| crystal | symmetry | system | theory | remark | result |
|---|---|---|---|---|---|
| Au4Cu2Zn3(001) surface | C2/m, monoclinic | thickness t = 17.7 Å | PET-OMAD-S (machine-learned potential) | - | surface energy per unit area 1.0 J m⁻² |
| Pb8Se3S5 | P2/m | - | PET-MAD-S 1.6 (machine-learned potential) | - | isotropic shear modulus μ (Hill approximation) 22.96 GPa; Young's modulus E in the Hill approximation 60.16 GPa; max. Γ phonon freq. (computed cell) 202.8 cm^-1; νH 0.310; polycrystalline longitudinal elastic wave velocity vl 3.298 km/s; transverse wave speed cT in a polycrystalline solid 1.730 km/s |
| GaTaO4(001) surface | C2/m, monoclinic | thickness t = 6.4 Å | DFT (r2SCAN) | - | surface energy per unit area 0.6 J m⁻² |
| In3Al2As5 | C2/m | neutral Al vacancy, 30-atom cell | DFT (PBEsol) | - | density of states within about 0.4 eV of the Fermi energy 0.502 states/eV per atom |
| Mg2PdO4 | Imma, orthorhombic | - | DFT (r2SCAN) | - | a 5.927 Å; lattice parameter b 6.043 Å; c-axis lattice parameter 8.520 Å |
| SbAsTe3 | Pnma | sheet, 1 layer | r²SCAN+D3(BJ) | - | calculated minimum vertical band gap 1.199 eV |
| Ti4RuAg | P4/mmm | - | hybrid DFT (HSE06) | doubtful: it includes the strain energy of another functional's geometry | E_f -0.3 eV atom⁻¹ |
| Y2ScN3 | Immm | (010) surface, 9.5 Å film | HISS | doubtful: it includes the strain energy of another functional's geometry | surface energy per unit area 1.1 J m⁻² |